DFT results

HSE06 gives a manganese atom occupying a gallium lattice site in InGaZnO4 (P2/m) (Ga and Zn ordered in rows, charge +2, spin 1, about Cs symmetry, nucleus: Mn with 5 O at 1.67 to 2.09 Å, part of the defect and with the most spin) (remark: transition-metal guests' couplings missed their lab check; the orbital term is left out, and may be large) an isotropic ⁵⁵Mn hyperfine coupling a of -105 MHz and an axial ⁵⁵Mn hyperfine coupling b (A∥ = a + 2b) of 52.9 MHz.